Calculated properties

## a-Ga-Zn-O (cation ratio Ga:Zn = 1:2), Zn atom (bonded to 3 O; to 4 O without the defect; 1.63 Å from the defect) at an O vacancy with one H 3.9 Å away (charge -1; as H on metal; the missing O was bonded to 4 Zn; the metals nearest to the vacant site are Zn at 1.6 Å, Zn at 1.8 Å, Zn at 1.9 Å, Zn at 2.1 Å and Zn at 2.9 Å)
HSE06 on r²SCAN geometries results
remark: such values missed their lab check; a learned potential made the glass; it may ionize in a larger cell; metals trap two of the electrons, and in HSE06 such forms are almost never as stable as charge +1
zinc-67 quadrupolar coupling C_Q: -14.3 MHz